First-principles data

1. β-Si3N4(0001) (NH2: 6.0/nm², NH: 6.0/nm²), reaction N-Ta(NH2)(NMe2)3* + NH3 → N-Ta(NH2)2(NMe2)2* + HNMe2 (co-reactant's ligand exchange; following N-H* + Ta(NMe2)5 → N-Ta(NMe2)4* + HNMe2 and then N-Ta(NMe2)4* + NH3 → N-Ta(NH2)(NMe2)3* + HNMe2; the grafted Ta is bonded to one NH of the surface), cell area 1.50 nm²: r2SCAN+rVV10 length of the new Ta-N bond in the product 2.02 Å